At the r²SCAN+rVV10 level, a free-standing rutile (P42/mnm) SnO₂(100) slab with 4 cation layers (bare surfaces) (remark: not checked against measurements) shows a mean bond length in cation layer 1 (counted from the surface, mean of both faces) of 2.046 Å and a mean bond length in cation layer 2 (counted from the surface, mean of both faces) of 2.061 Å.

At the ωB97M(2)//PBE0-D3(BJ) level, the gas-phase reaction P(NiPr2)3 → PH(NiPr2)2 + iPrN=CMe2 (remark: not checked against measurements) shows an activation enthalpy at 298 K (one step) of 324.0 kJ/mol.